Calculated properties

K3Cu3P2 (space group R-3m) | r2SCAN | gap slope with pressure -51.2 meV/GPa | computed gap slope with log volume 1.51 eV | hydrostatic bulk modulus 29.4 GPa